r2SCAN run on HgO2 [C2/m] finished: two-signed Seebeck coefficient at 600 K = 0 μV/K, complexity factor with 10²⁰ electrons per cm³ at 600 K = 1.8, complexity factor with 10²⁰ holes per cm³ at 600 K = 2.3
Boltzmann transport in two models of scattering (r2SCAN's bands fitted to HSE06's, with spin-orbit coupling) run on Bi₂ICl [No. 12], temperature: 600, bands: hse06, doping: 20 finished: two-signed Seebeck coefficient at 600 K = -2 μV/K